Calculated properties

We ran r2SCAN+rVV10 on the 180° domain wall on (010) in polar orthorhombic (Pca21) HfO2 (with the tetragonal pattern reversed and the polar layers in register, which is locally Pbca, strained across the polar axis by 0% along a and +3% along b) and found that its ⟨d(Hf)⟩ in the domain interior is 2.157 angstrom, its average hafnium bond length at the domain wall is 2.155 angstrom and its mean hafnium bond length at the transition state of the moving domain wall is 2.196 angstrom.
When the 180-degree domain wall lying in (010) in ferroelectric Pca21 Hf₀.₅Zr₀.₅O₂ (with the tetragonal pattern reversed and the polar layers in register, which is locally Pbca, cations ordered in planes that alternate along c, at -3% biaxial strain across the polar axis) is calculated with r2SCAN+rVV10, the ⟨d(Hf)⟩ in the domain interior is 2.118 angstrom, the ⟨d(Zr)⟩ in the domain interior is 2.134 angstrom, the average hafnium bond length at the domain wall is 2.117 angstrom, the average zirconium bond length at the domain wall is 2.132 angstrom, the mean hafnium bond length at the transition state of the moving domain wall is 2.105 angstrom and the mean zirconium bond length at the transition state of the moving domain wall is 2.120 angstrom.